We ran HSE06 on NbTeBr3 (P2/c) and found that its computed band gap is 1.54 eV. When CsInBr4 (Cmc2_1, No. 36) is calculated with HSE06, the computed band gap is 3.08 eV.